First-principles data

Compound & Symmetry & Case & Functional & D(E) averaged from about 0.4 eV below to about 0.4 eV above E$_{F}$ [states/eV per atom] \\
\hline
RhIr$_{2}$Nb & P4/mmm & - & r²SCAN+SOC & 0.434 \\
TiCu2Al & Fm-3m & Sb substituting for Cu, 1 in 16 & GGA-PBEsol & 0.529 \\
InHf$_{4}$N$_{3}$ & P6$_{3}$/mmc & point defect O$_{\mathrm{N}}$ (site 2 of 2), 1 in 18 & HSE & 0.228 \\
ZrTe$_{3}$ (zirconium tritelluride) & P2$_{1}$/m & point defect P$_{\mathrm{Te}}$ (site 3 of 3), 1 in 24 & rMS-RPBEl & 0.304 \\